Simulation summary

Formula, Space group, Functional, Volume-normalised absorption cross-section of a small spherical particle in water over 400–700 nm [μm²/μm³], Volume-normalised absorption cross-section of a small spherical particle in water over 700–1350 nm [μm²/μm³]
AgGa4Bi, C2/m, r2SCAN meta-GGA, 8.0, 2.4